According to r2SCAN+rVV10, K₂CuNbS₄ [Fddd] has an E_form of -1.2 eV per atom.
At the r2SCAN meta-GGA level, ordered Mg₀.₇₅Zn₀.₂₅O [Pm3̄m] shows an E_form of -2.6 eV per atom.
According to r2SCAN meta-GGA, CsBaLaF₆ [I4mm] has an E_form of -4.0 eV per atom.
According to r2SCAN meta-GGA, B2 YAu [Pm-3m] has an E_form of -0.9 eV per atom.
According to r2SCAN meta-GGA, ZrSnTe [P4/nmm] has an E_form of -0.8 eV per atom.
According to DFT (PBEsol), Mg2ZnGa2 [Fdd2] has an E_form of -0.1 eV per atom.
At the HSE06 hybrid DFT level, CuAlSi2P4 [I-4] shows an E_form of -0.4 eV per atom.
At the r2SCAN meta-GGA level, PaNi₅ [F4̄3m] shows an E_form of -0.3 eV per atom.
According to r2SCAN meta-GGA, ordered NaHg₀.₅Cd₀.₅ [Fm3̄m] has an E_form of -0.1 eV per atom.
According to r2SCAN meta-GGA, UBe₁₆C₉ [R3̄m] has an E_form of -0.3 eV per atom.
According to r2SCAN+D4, MoO3·H2O [Ama2] has an E_form of -1.6 eV per atom. Measurements on H2MoO4 (P-1) find a formation enthalpy of -256.9 kcal/mol, or -1.591 eV/atom (298 K, white form).
According to r2SCAN meta-GGA, YZnAlSi [Pmmm] has an E_form of -0.4 eV per atom.
At the r2SCAN+rVV10 level, LiVMo₃O₁₂ [P1] shows an E_form of -2.2 eV per atom.
According to r2SCAN meta-GGA, Ca₂Pd [Pnma] has an E_form of -0.5 eV per atom.
At the HSE06 hybrid DFT level, double perovskite Pb₂MgTeO₆ [R3̄] shows an E_form of -1.4 eV per atom.
According to r2SCAN+rVV10, BeIBr [Pmm2] has an E_form of -0.8 eV per atom.
According to r2SCAN meta-GGA, Ca2OsH7 [Fmm2] has an E_form of -0.5 eV per atom.
At the r2SCAN meta-GGA level, CuMn₂InS₄ [Pm] shows an E_form of -0.8 eV per atom.
According to r2SCAN meta-GGA, Ti₂CO [P6₃/mmc] has an E_form of -1.9 eV per atom.
At the r2SCAN+rVV10 level, Cs2HfTe3 [C2/m] shows an E_form of -1.2 eV per atom.
According to r2SCAN+rVV10, BiSeI [Pnma] has an E_form of -0.5 eV per atom. In the lab, BiSeI (Pnma) shows a formation enthalpy of -27.2 kcal/mol (vapour pressure measurement).
At the r2SCAN meta-GGA level, LiNi₄O₅ [I4/m] shows an E_form of -1.3 eV per atom.
According to r2SCAN meta-GGA, HoRu₂P₂ [I4/mmm] has an E_form of -1.1 eV per atom.
According to r2SCAN+D4, AgBiSeCl₂ [Cmcm] has an E_form of -0.8 eV per atom.